compound	system	method	remark	result
amorphous InGaZnO₄ with a low mass density of 5.53 g cm⁻³	Ga atom (neighbours O at 1.85, 1.87, 1.87 and 1.88 Å; nearest metal In at 2.93 Å; 3.9 Å from the defect) at an O vacancy holding two H (charge +1; as two H on metals; the missing O was bonded to 1 Ga and 2 Zn; nearest metals Zn at 1.8 Å, Ga at 2.2 Å, Zn at 2.5 Å, Zn at 3.3 Å and Ga at 3.7 Å)	LAK on r2SCAN geometries	a learned potential made the glass; the structure isn't a minimum in HSE06; this form is never the stable one in HSE06	net s spin on the atom (in its PAW sphere) -0.002 electrons; net p spin on the atom (in its PAW sphere) -0.002 electrons; net d spin on the atom (in its PAW sphere) 0.002 electrons
amorphous Ga-Zn-O with Ga:Zn = 1:5	Zn atom (neighbours O at 1.95, 2.00 and 2.03 Å; nearest metal Zn at 2.76 Å; 1.91 Å from the defect) with the most spin in its sphere at an O vacancy (charge +1; the missing O was bonded to 4 Zn; nearest metals Zn at 1.8 Å, Zn at 1.9 Å, Zn at 2.4 Å, Zn at 3.0 Å and Zn at 3.1 Å)	LAK on r2SCAN geometries	a learned potential made the glass; this form is never the stable one in HSE06	net s spin on the atom (in its PAW sphere) 0.073 electrons; net p spin on the atom (in its PAW sphere) 0.060 electrons; net d spin on the atom (in its PAW sphere) 0.001 electrons
amorphous Ga-Zn-O with Ga:Zn = 1:1	Ga atom (neighbours O at 1.87, 1.88, 1.98 and 2.04 Å; nearest metal Ga at 2.80 Å; 1.64 Å from the defect) at an O vacancy (charge +1; the missing O was bonded to 1 Ga and 2 Zn; nearest metals Ga at 1.6 Å, Zn at 1.9 Å, Zn at 1.9 Å, Zn at 3.4 Å and Zn at 3.5 Å)	HSE06 on r2SCAN geometries	a learned potential made the glass; this form is never the stable one in HSE06	net s spin on the atom (in its PAW sphere) 0.036 electrons; net p spin on the atom (in its PAW sphere) 0.035 electrons; net d spin on the atom (in its PAW sphere) 0.011 electrons
In-Ga-Zn oxide (amorphous, 2:1:2 metal atomic ratio)	Zn atom (neighbours O at 1.86, 1.90 and 1.97 Å; nearest metal Ga at 2.83 Å; 2.01 Å from the defect) at an O vacancy (charge +1; the missing O was bonded to 1 In, 1 Ga and 1 Zn; nearest metals Ga at 1.7 Å, Zn at 2.0 Å, In at 2.1 Å, In at 3.3 Å and Zn at 3.4 Å)	HSE06 on r2SCAN geometries	a learned potential made the glass; the structure isn't a minimum in HSE06; this form is never the stable one in HSE06	net s spin on the atom (in its PAW sphere) 0.006 electrons; net p spin on the atom (in its PAW sphere) 0.028 electrons; net d spin on the atom (in its PAW sphere) 0.020 electrons
amorphous In-Ga-Zn oxide (In:Ga:Zn = 1:4:1)	Ga atom (neighbours O at 1.86, 1.88, 1.88, 2.10 and 2.12 Å; nearest metal Ga at 2.88 Å; 5.93 Å from the defect) at an O vacancy holding one H (charge 0; as H on metal; the missing O was bonded to 2 Ga; nearest metals Ga at 1.8 Å, Ga at 2.5 Å, Zn at 2.7 Å, Ga at 2.8 Å and Zn at 3.0 Å)	r2SCAN meta-GGA	a learned potential made the glass; this form is never the stable one in HSE06	net s spin on the atom (in its PAW sphere) 0.004 electrons; net p spin on the atom (in its PAW sphere) 0.003 electrons; net d spin on the atom (in its PAW sphere) 0.001 electrons
amorphous In-Ga-Zn oxide (In:Ga:Zn = 1:2:1)	Ga atom (neighbours O at 1.94, 1.96, 2.00, 2.03, 2.07 and 2.12 Å; nearest metal Zn at 2.99 Å; 3.47 Å from the defect) at interstitial H (charge 0; as H on metal; nearest metals Zn at 1.7 Å, Zn at 2.6 Å, Ga at 2.9 Å, Ga at 3.2 Å and Zn at 3.3 Å)	r2SCAN meta-GGA	a learned potential made the glass; the structure isn't a minimum in HSE06; this form is never the stable one in HSE06	net s spin on the atom (in its PAW sphere) -0.001 electrons; net p spin on the atom (in its PAW sphere) -0.001 electrons; net d spin on the atom (in its PAW sphere) 0.001 electrons
In-Ga-Zn oxide (amorphous, 2:1:1 metal atomic ratio)	O atom (neighbours Ga at 1.98 Å (which has 3 O), In at 2.17 Å (5 O), Zn at 2.17 Å (3 O), In at 2.21 Å (6 O); 2.8 Å from the defect) at an O vacancy holding one H (charge 0; as H on metal; the missing O was bonded to 3 In and 1 Zn; nearest metals Ga at 1.7 Å, In at 1.8 Å, In at 2.3 Å, Zn at 2.9 Å and In at 3.6 Å)	HSE06 on r2SCAN geometries	a learned potential made the glass; this form is never the stable one in HSE06	net s spin on the atom (in its PAW sphere) 0.009 electrons; net p spin on the atom (in its PAW sphere) 0.056 electrons